crystal	symmetry	functional	result
Fe2CeBa3O8	P-3m1	r2SCAN+U	mean Bader basin volume (Ba) 24.8 Å³; mean Bader basin volume (Ce) 14.9 Å³; mean Bader basin volume (Fe) 9.7 Å³; mean Bader basin volume (O) 16.1 Å³
Mn8Sr16O29	P1	r2SCAN+U	mean Bader basin volume (Sr) 16.3 Å³; mean Bader basin volume (Mn) 8.6 Å³; mean Bader basin volume (O) 13.9 Å³